DFT results

uncovered (100) face of copper, C atom (bonded to O and 2 C, and to Cu of the surface; C-O 1.32 Å, C-C 1.39 to 1.52 Å, C-surface Cu 2.28 Å) of intact adsorbed hexafluoroacetylacetone (enol), coverage 0.99 per nm²
functional: PBEsol ΔSCF on r2SCAN+rVV10 geometries
remark: not checked against measurements
core-level C 1s binding-energy shift (relative to C bonded to O and 2 C in gaseous Hhfac, 1.23, 1.43 and 1.54 Å from its heavy neighbours, after adding the adsorbate-free surface's work function): -3.91 eV

β-Si3N4(0001) (NH2: 6.0 nm⁻², NH: 6.0 nm⁻²), band of the bend of CH bonded to two C and Hf (mixed with the C-C stretch of CH bonded to two C and Hf; the highest in wavenumber of 5 such; 2 modes per cell) at the reacting site after the step N-H* + HfCp(NMe2)3 → N-Hf(C5H5)(NMe2)2* + HNMe2, 1.5 nm² cell
functional: r2SCAN+rVV10
remark: the product may have lower forms
weight of the assigned motion in the band: 55 %

monoclinic Ga2O3, Ca-Si pair (Ca_Ga–Si_Ga), in its lowest form at each charge
functional: DFT-r2SCAN
remark: not checked against measurements
algebraically smallest eigenvalue of Pij, the elastic dipole tensor, in the 0 charge state (positive if the crystal expands): 4.7 eV
P2 (q = 0), elastic dipole tensor eigenvalue with P1 ≤ P2 ≤ P3 (positive for expansion): 8.7 eV
largest principal value of the elastic dipole tensor in charge state 0 (positive for lattice expansion): 11.5 eV

a-InZnO (In:Zn = 2:1), O atom (of a hydroxyl; neighbours Zn at 2.11 Å (which has 4 O), In at 2.35 Å (6 O), In at 2.44 Å (6 O); H at 0.972 Å; 0.97 Å from the defect) at interstitial H (charge +1; as a hydroxyl; nearest metals Zn at 2.4 Å, In at 2.8 Å, In at 2.8 Å, In at 2.9 Å and In at 3.2 Å)
functional: r2SCAN with a full core hole
remark: such values missed their lab check; a learned potential made the glass
ΔE_onset (O K-edge XAS, relative to the same atom without the defect): 1.90 eV
O K-edge XANES centroid shift (same atom, with defect minus without): 0.88 eV

a shorted capacitor of monoclinic (P21/c) Hf0.5Zr0.5O2 (001) between O-ended RuO2(100) electrodes, 8 cation planes thick, ordered alloy, clamped to the polar phase's lattice, twofold axis a along the polar phase's long axis, rutile RuO2 strained to fit the film, abrupt single-domain model
functional: PBEsol with a finer k-mesh on r2SCAN+rVV10 geometries
remark: the same calculation in HSE06 missed its lab check
Schottky barrier for electrons, averaged over the two electrodes: 2.34 eV
hole injection barrier averaged over the top and bottom electrodes: 1.45 eV

one-electron reduction of aqueous [TiF2(OH)2(H2O)2] to [TiF2(OH)2(H2O)2]⁻
functional: ωB97M-V/SMD//B3LYP-D4 with no outer waters and a literature proton hydration energy
remark: this method missed its lab check; the method's mean absolute error on like measurements is 0.49 V
standard reduction potential on the SHE scale: -0.74 V

(110)-oriented GaAs with 1.5 × 10¹⁴ chlorine atoms/cm² added to its bare surface, recoil ejection of GaCl from the surface, kick along the outward normal to the group GaCl as a whole, which has 3 Ga-As bonds to the surface and whose Ga lies 1.79 Å below the highest atom, 1.35 nm² cell at 0 K, one trajectory after a recoil of 5.022 eV
functional: r2SCAN molecular dynamics
GaCl kinetic energy perpendicular to the surface at 17.08 fs: 4.50 eV
GaCl kinetic energy perpendicular to the surface at 36.2 fs: 3.42 eV
GaCl kinetic energy perpendicular to the surface at 57.67 fs: 2.32 eV
GaCl kinetic energy perpendicular to the surface at 87.1 fs: 1.32 eV
GaCl kinetic energy perpendicular to the surface at 122.82 fs: 0.63 eV
GaCl kinetic energy perpendicular to the surface at 185.34 fs: 0.19 eV

hydroxylated hexagonal La2O3(0001), with 10.0 OH per nm², band of the La-O stretch of OH bonded to two La and Mo (mixed with the antisymmetric La-O stretch of O bonded to three La and Mo; one mode per cell) at the reacting site after the step O-H* + MoO2Cl2 → O-MoO2Cl* + HCl, 1.2 nm² cell
functional: rev-vdW-DF2
remark: one of several forms of this termination; the product may have lower forms
mean bond distance of the stretching bonds: 2.620 angstrom